Formula; Case; Theory; Remark; Result
EtI adsorbed on 4H-SiC(0001), with one OH on each top Si atom; coverage 1.02 × 10¹⁴ cm⁻², molecular state; r²SCAN+rVV10; an idealized termination; "shortest nonbonded distance from adsorbate I to surface H 3.16 Å; largest change in I-C bond length on adsorption 0.005 Å; largest change in C-H bond length on adsorption 0.002 Å; largest change in C-C bond length on adsorption 0.000 Å"
HfI4 adsorption on diamond(100)-(2 × 1) with both dimer atoms each bearing one H; coverage 0.99 × 10¹⁴ cm⁻², molecular state; r²SCAN+rVV10; -; "shortest nonbonded distance from adsorbate I to surface H 3.18 Å; largest change in Hf-I bond length on adsorption 0.005 Å"